DFT results

Compound, Symmetry, Case, Theory, Result
wurtzite gallium(III) nitride, P63mc, "Os_{Ga}, q = +2, S = 1/2, approximate Cs symmetry", DD-PBE0 on HSE06 geometries, spin population summed over all Ga atoms 0.08 electrons; spin population summed over all N atoms 0.30 electrons; spin population summed over all Os atoms 0.61 electrons
beta-Ga2O3, C2/m, "Li on Ga's site next to Zr on Ga's site, charge +1, spin 1, on the Ga site with 4 O at a mean 1.84 Å and the Ga site with 6 O at a mean 2.00 Å, about C1 symmetry", DD-PBE0 on HSE06 geometries, spin population summed over all Ga atoms -0.04 electrons; spin population summed over all Li atoms 0.00 electrons; spin population summed over all O atoms 2.04 electrons; spin population summed over all Zr atoms 0.00 electrons